Calculated properties

orthorhombic nickel monosilicide (Pnma, orthorhombic), one He atom captured by the Ni monovacancy
functional: PBEsol on rescaled r2SCAN geometries
remark: not checked against measurements
log10 of the vacancy-to-host-atom ratio at which half of the helium is trapped at 100 °C: -22.7
log10 of the vacancy-to-host-atom ratio at which half of the helium is trapped at 400 °C: -12.8
log10 of the vacancy-to-host-atom ratio at which half of the helium is trapped at 800 °C: -8.2